Computed values

* Sr4Te3S in P2/c: r²SCAN+rVV10 and r²SCAN strongest infrared line 160 cm-1, strongest infrared line's intensity 329 km/mol, total infrared intensity 1721 km/mol, highest polar longitudinal frequency 214 cm-1
* 21H-SiC: DFT-r2SCAN strongest infrared line 800 cm-1, strongest infrared line's intensity 1217 km/mol, total infrared intensity 2583 km/mol, highest polar longitudinal frequency 978 cm-1 [lab value: SiC (phase not stated): zone-centre LO phonon = 970 cm⁻¹ (infrared lattice spectrum)]
* YbLaO₃ perovskite: r²SCAN and HSE06 strongest infrared line 226 cm-1, strongest infrared line's intensity 709 km/mol, total infrared intensity 4535 km/mol, highest polar longitudinal frequency 612 cm-1
* X1-Lu₂SiO₅: DFT-r2SCAN strongest infrared line 971 cm-1, strongest infrared line's intensity 877 km/mol, total infrared intensity 5963 km/mol, highest polar longitudinal frequency 1052 cm-1
* AgP₂O₆ in Cmcm: r²SCAN and HSE06 strongest infrared line 1183 cm-1, strongest infrared line's intensity 2604 km/mol, total infrared intensity 9574 km/mol, highest polar longitudinal frequency 1312 cm-1
* Sr3CaSb2S in Immm: r²SCAN+rVV10 and r²SCAN strongest infrared line 394 cm-1, strongest infrared line's intensity 397 km/mol, total infrared intensity 2329 km/mol, highest polar longitudinal frequency 407 cm-1
* Bi₄SeS₅ in C2/m: r²SCAN+rVV10 and r²SCAN strongest infrared line 58 cm-1, strongest infrared line's intensity 2757 km/mol, total infrared intensity 11609 km/mol, highest polar longitudinal frequency 287 cm-1
* Al₂BiS₄ in P4/nnc: DFT-r2SCAN strongest infrared line 416 cm-1, strongest infrared line's intensity 1151 km/mol, total infrared intensity 3729 km/mol, highest polar longitudinal frequency 528 cm-1
* SmKS₂ in R3̄m: r²SCAN+rVV10 and r²SCAN strongest infrared line 179 cm-1, strongest infrared line's intensity 1176 km/mol, total infrared intensity 1488 km/mol, highest polar longitudinal frequency 298 cm-1
* Mn₃O₄ in I4₁/a: r²SCAN+U and HSE06 strongest infrared line 476 cm-1, strongest infrared line's intensity 1715 km/mol, total infrared intensity 4785 km/mol, highest polar longitudinal frequency 695 cm-1
* Mg5Ni3O8 in R-3m: r²SCAN+U and HSE06 strongest infrared line 406 cm-1, strongest infrared line's intensity 5783 km/mol, total infrared intensity 9287 km/mol, highest polar longitudinal frequency 685 cm-1
* C₆H₁₂MnO₁₄P₂ in P1̄: r²SCAN+U+rVV10 and HSE06 strongest infrared line 2905 cm-1, strongest infrared line's intensity 7456 km/mol, total infrared intensity 30412 km/mol, highest polar longitudinal frequency 3646 cm-1
* scheelite YLiF₄: DFT-r2SCAN strongest infrared line 450 cm-1, strongest infrared line's intensity 504 km/mol, total infrared intensity 1826 km/mol, highest polar longitudinal frequency 587 cm-1
* NdCsP₄O₁₂ in P2₁: DFT-r2SCAN strongest infrared line 936 cm-1, strongest infrared line's intensity 1596 km/mol, total infrared intensity 12737 km/mol, highest polar longitudinal frequency 1350 cm-1
* MnLaBaN₄ in P2₁/m: DFT-r2SCAN strongest infrared line 811 cm-1, strongest infrared line's intensity 1346 km/mol, total infrared intensity 5567 km/mol, highest polar longitudinal frequency 904 cm-1
* CuBiSrS₃ in P2₁/m: DFT-r2SCAN strongest infrared line 144 cm-1, strongest infrared line's intensity 1000 km/mol, total infrared intensity 2984 km/mol, highest polar longitudinal frequency 286 cm-1
* Sr2NiRhO6 in I4/m: r²SCAN+U and PBEsol+U strongest infrared line 602 cm-1, strongest infrared line's intensity 4035 km/mol, total infrared intensity 10937 km/mol, highest polar longitudinal frequency 656 cm-1
* HgCs₂O₂ in I4/mmm: r²SCAN+rVV10 and r²SCAN strongest infrared line 617 cm-1, strongest infrared line's intensity 904 km/mol, total infrared intensity 1468 km/mol, highest polar longitudinal frequency 686 cm-1
* MgZrIrAl in F-43m: DFT-r2SCAN strongest infrared line 150 cm-1, strongest infrared line's intensity 1546 km/mol, total infrared intensity 1693 km/mol, highest polar longitudinal frequency 339 cm-1
* TeOF₂ in P2₁: DFT-r2SCAN strongest infrared line 674 cm-1, strongest infrared line's intensity 424 km/mol, total infrared intensity 2070 km/mol, highest polar longitudinal frequency 819 cm-1
* ilmenite-type ZnSiO₃: DFT-r2SCAN strongest infrared line 578 cm-1, strongest infrared line's intensity 2370 km/mol, total infrared intensity 4103 km/mol, highest polar longitudinal frequency 918 cm-1
* CrSbO₄ in Cmmm: r²SCAN+U and HSE06 strongest infrared line 503 cm-1, strongest infrared line's intensity 1801 km/mol, total infrared intensity 4887 km/mol, highest polar longitudinal frequency 816 cm-1
* Hf₃O₃N₂ in Cmc2₁: DFT-r2SCAN strongest infrared line 462 cm-1, strongest infrared line's intensity 3062 km/mol, total infrared intensity 11148 km/mol, highest polar longitudinal frequency 875 cm-1
* ScBiAg₂S₄ in P2/m: DFT-r2SCAN strongest infrared line 157 cm-1, strongest infrared line's intensity 1703 km/mol, total infrared intensity 5302 km/mol, highest polar longitudinal frequency 296 cm-1
* MoLa₃O₇ in P2₁2₁2₁: r²SCAN+U and HSE06 strongest infrared line 222 cm-1, strongest infrared line's intensity 1182 km/mol, total infrared intensity 13298 km/mol, highest polar longitudinal frequency 783 cm-1
* tetragonal double perovskite TaYBa₂O₆: DFT-r2SCAN strongest infrared line 525 cm-1, strongest infrared line's intensity 2754 km/mol, total infrared intensity 11685 km/mol, highest polar longitudinal frequency 691 cm-1
* MnNiTeO₆ in P4₂nm: r²SCAN+U and HSE06 strongest infrared line 494 cm-1, strongest infrared line's intensity 2602 km/mol, total infrared intensity 8671 km/mol, highest polar longitudinal frequency 774 cm-1
* Ca₅Ge₂N₆ in C2/c: DFT-r2SCAN strongest infrared line 688 cm-1, strongest infrared line's intensity 1736 km/mol, total infrared intensity 12840 km/mol, highest polar longitudinal frequency 811 cm-1
* HfTaP₃O₁₂ in R3c: DFT-r2SCAN strongest infrared line 929 cm-1, strongest infrared line's intensity 5809 km/mol, total infrared intensity 23024 km/mol, highest polar longitudinal frequency 1273 cm-1
* SnGe₂Si in I4̄2d: DFT-r2SCAN strongest infrared line 351 cm-1, strongest infrared line's intensity 13.1 km/mol, total infrared intensity 65.4 km/mol, highest polar longitudinal frequency 391 cm-1
* Pr2Sn2O7 in Fd-3m: DFT-r2SCAN strongest infrared line 356 cm-1, strongest infrared line's intensity 5060 km/mol, total infrared intensity 8881 km/mol, highest polar longitudinal frequency 659 cm-1
* MoSc₆O₁₂ in R3̄: DFT-r2SCAN strongest infrared line 463 cm-1, strongest infrared line's intensity 5629 km/mol, total infrared intensity 26884 km/mol, highest polar longitudinal frequency 769 cm-1